Computed values

Task: estimate the r²SCAN result for a neutral calcium vacancy in CaIr (P6_3/mmc) (Ca-rich conditions).
Answer: formation energy 3.94 eV

Task: estimate the r²SCAN result for a neutral nickel vacancy in Tm15Co20Ni13 (F-43m) (Ni-rich conditions).
Answer: formation energy -0.09 eV

Q: What does r²SCAN+rVV10 give for a neutral barium vacancy in Ba6Bi3O2 (I4/mmm) (Ba-rich conditions)?
A: The formation energy is 4.01 eV.

Q: What does r²SCAN give for a neutral nickel vacancy in Sc2NiRu (Fm-3m) (Ni-rich conditions)?
A: The formation energy is 1.51 eV.

Q: What does r²SCAN+rVV10 give for a neutral antimony vacancy in OsPt2Sb2As2Te2 (P2_1) (Sb-rich conditions)?
A: The formation energy is 3.61 eV.

Task: estimate the r²SCAN result for a neutral N vacancy in Ta29AsN50 (Cm) (N-rich).
Answer: formation energy 1.27 eV

Q: What does r²SCAN give for a neutral rhodium vacancy in NaCa2Mg8Rh4 (I4/mmm) (Rh-rich conditions)?
A: The formation energy is -0.28 eV.

Q: What does GGA-PBEsol give for a neutral nitrogen vacancy in CaZr20Nb6N27 (Fm-3m) (N-rich conditions)?
A: The formation energy is 1.15 eV.

Task: estimate the r²SCAN result for a neutral platinum vacancy in Ta5NbIr4Pt2Al4Sb2 (C2) (Pt-rich conditions).
Answer: formation energy 5.77 eV

Q: What does r²SCAN give for a neutral O vacancy in Lu2Si2O7 (C2/m) (O-rich)?
A: The formation energy is 5.95 eV.

Task: estimate the r²SCAN result for a neutral oxygen vacancy in KWO3 (Pn-3) (O-rich conditions).
Answer: formation energy 5.52 eV

Q: What does r²SCAN give for a neutral cadmium vacancy in Zr6PtCd (F4_132) (Cd-rich conditions)?
A: The formation energy is 3.29 eV.

Task: estimate the r²SCAN result for a neutral niobium vacancy in Nb3Ge (niobium-germanium) (P4/mmm) (Nb-rich conditions).
Answer: formation energy -1.10 eV

Q: What does r²SCAN+U give for a neutral oxygen vacancy in NiThO3 (Pnma) (O-rich conditions)?
A: The formation energy is 5.56 eV.

Q: What does r²SCAN give for a neutral oxygen vacancy in Ni5Ta3O12 (P1) (O-rich conditions)?
A: The formation energy is 3.28 eV.

Q: What does r²SCAN+rVV10 give for a neutral oxygen vacancy in BaBe4SnO7 (P6_3mc) (O-rich conditions)?
A: The formation energy is 5.85 eV.

Task: estimate the r²SCAN result for a neutral O vacancy in Tl4RhRu3O14 (Pmna) (O-rich).
Answer: formation energy 0.54 eV

Q: What does r²SCAN give for a neutral Cd vacancy in Li18Cd11Sn9SbHS39 (P1) (Cd-rich)?
A: The formation energy is 0.35 eV.

Q: What does r²SCAN+rVV10 give for a neutral tellurium vacancy in Ca7Cd4Sb4Te5 (P-3m1) (Te-rich conditions)?
A: The formation energy is 4.68 eV.

Q: What does r²SCAN give for a neutral oxygen vacancy in ordered In0.5Ga0.5O (R-3m) (O-rich conditions)?
A: The formation energy is 4.52 eV.

Q: What does r²SCAN+U give for a neutral O vacancy in MgNi2(BO3)2 (Pnnm) (O-rich)?
A: The formation energy is 7.03 eV.

Task: estimate the r²SCAN result for a neutral N vacancy in Mn4VN5 (I4/m) (N-rich).
Answer: formation energy 1.03 eV

Q: What does GGA-PBEsol give for a neutral platinum vacancy in LaPt3Be2 (P6/mmm) (Pt-rich conditions)?
A: The formation energy is 3.06 eV.

Task: estimate the r²SCAN result for a neutral oxygen vacancy in PbBAsO5 (P3_1) (O-rich conditions).
Answer: formation energy 1.81 eV

Task: estimate the r²SCAN result for a neutral Bi vacancy in LiBiS2 (Fdd2) (Bi-rich).
Answer: formation energy 2.43 eV

Task: estimate the r²SCAN+rVV10 result for a neutral platinum vacancy in RhPt2SnBi2 (P-3m1) (Pt-rich conditions).
Answer: formation energy 0.29 eV

Q: What does r²SCAN+rVV10 give for a neutral oxygen vacancy in Ba3CoO5 (P4/ncc) (O-rich conditions)?
A: The formation energy is 2.54 eV.

Task: estimate the r²SCAN result for a neutral neodymium vacancy in NdOsGeSi2 (I4mm) (Nd-rich conditions).
Answer: formation energy 4.88 eV

Task: estimate the r²SCAN result for a neutral copper vacancy in ScHf4Ir2Cu3Sn5 (C2) (Cu-rich conditions).
Answer: formation energy 1.62 eV

Q: What does r²SCAN+rVV10 give for a neutral mercury vacancy in Th2HgTe (Fm-3m) (Hg-rich conditions)?
A: The formation energy is 1.34 eV.

Q: What does r²SCAN+rVV10 give for a neutral selenium vacancy in Sr4MgSiTe2Se (P4/nmm) (Se-rich conditions)?
A: The formation energy is 5.10 eV.

Task: estimate the r²SCAN result for a neutral sulfur vacancy in La2Mo6S9 (P-1) (S-rich conditions).
Answer: formation energy 3.42 eV